Simulation summary

Task: estimate the r2SCAN+U with independent particles and r2SCAN+U's gap, at long wavelengths result for Ti4O7 (tetratitanium heptaoxide) (#1) (gap: own, wavelength: 589, thickness: 30).
Answer: index of refraction n(λ → ∞) at the independent-particle level 3.03 and long-wavelength birefringence in the independent-particle approximation 0.520

Q: What does r2SCAN+U with independent particles and r2SCAN+U's gap, at long wavelengths give for BaLaMoTcO6 (Pc)?
A: The index of refraction n(λ → ∞) at the independent-particle level is 2.56.